Crystal, Space group, Functional, Reflectivity (450 nm) [%], Reflectivity (550 nm) [%], Reflectivity (633 nm) [%], Reflectivity (650 nm) [%]
TiNbPdCu, "P4mm, tetragonal", r²SCAN, 56, 58, 60, 61
BaPt4In, "F-43m, cubic", r²SCAN, 57, 59, 55, 54
CaLaPd8B2, "P6/mmm, hexagonal", r²SCAN, 50, 51, 54, 54
Mg6In2Al, "P-62m, hexagonal", r²SCAN, 83, 82, 81, 81
SrCa2Ni, "Cmcm, orthorhombic", r2SCAN+rVV10, 60, 63, 64, 64
MgCo2Al, "P4/mmm, tetragonal", r²SCAN, 55, 55, 59, 58
FeRuRh2, "I4/mmm, tetragonal", r²SCAN, 73, 76, 77, 77
Sc5MgRu6, "Immm, orthorhombic", r²SCAN, 40, 28, 51, 58
SrPt2ZnSi2, "P-3m1, trigonal", r²SCAN, 46, 57, 61, 62
YbIn2, "P63/mmc, hexagonal", r²SCAN, 61, 66, 63, 61
Ca2CuAu3Sn4, "P-4m2, tetragonal", r²SCAN, 49, 46, 45, 46
Y3NiB7, "Cmcm, orthorhombic", r²SCAN, 39, 43, 41, 40
IrGa, "P213, cubic", r²SCAN, 43, 48, 51, 52
Sc4C2SbTe, "P-6m2, hexagonal", r²SCAN, 37, 45, 41, 40
Co2AuTe4, Fd-3m, r²SCAN, 42, 44, 48, 50
CaPdSn3, "I4mm, tetragonal", r²SCAN, 63, 60, 58, 58
Sb8Se9, "R-3m, rhombohedral", r2SCAN+rVV10, 63, 59, 57, 56
Ce2Mo2C3, "C2/m, monoclinic", r²SCAN, 46, 48, 48, 50
Ca2Pt3AuAl4, "P-4m2, tetragonal", r²SCAN, 65, 69, 72, 72
Li2MgSbS4, "Imma, orthorhombic", r²SCAN, 25, 23, 21, 21
Fe4Rh5Pt, "P4/mmm, tetragonal", r²SCAN, 59, 58, 58, 58
La4AuGaN, Cmcm, r²SCAN, 51, 48, 52, 52
Ca3Rh7Ga2, "R-3m, rhombohedral", r²SCAN, 62, 64, 68, 69
Mg3InSn2, "Cmmm, orthorhombic", r²SCAN, 74, 81, 73, 69
NaAu2Sb2, "C2/m, monoclinic", r2SCAN+rVV10, 47, 43, 45, 45
YScCu3, "Cmcm, orthorhombic", r²SCAN, 38, 66, 73, 74
HfPt8Cu2, C2/m, r²SCAN, 57, 64, 67, 68
NiIr2Te4, "Fd-3m, cubic", r²SCAN, 46, 47, 43, 44
HfMn2Si2, I4/mmm, r²SCAN, 45, 51, 52, 51
BaZnSbF, P4/nmm, r²SCAN, 47, 35, 32, 31
MnRu2As, "Fm-3m, cubic", r²SCAN, 51, 50, 47, 47
LaSn3, P63/mmc, r²SCAN, 62, 64, 69, 69